First-principles data

gaseous MeCHO, name: acetaldehyde by ωB97M-V//ωB97X-D3(BJ) => vertical ionization energy 10.18 eV, adiabatic ionization energy 10.07 eV
gaseous Mg(NMe2), name: (dimethylamido)magnesium by PBE0-D3(BJ)//ωB97X-D3(BJ) (remark: not checked against measurements) => vertical ionization energy 7.17 eV, vertical electron affinity 1.03 eV, adiabatic EA 1.14 eV, vertical electron detachment energy of the anion 1.16 eV
gaseous SiMe(NH2)3, name: triamino(methyl)silane by PBE0-D3(BJ)//ωB97X-D3(BJ) (remark: not checked against measurements) => vertical ionization energy 8.76 eV, adiabatic ionization energy 8.21 eV
gaseous WS3, name: tungsten trisulfide by PBE0-D3(BJ)//ωB97X-D3(BJ) (remark: not checked against measurements) => vertical ionization energy 8.83 eV, adiabatic ionization energy 8.68 eV, vertical electron affinity 3.31 eV, adiabatic EA 3.67 eV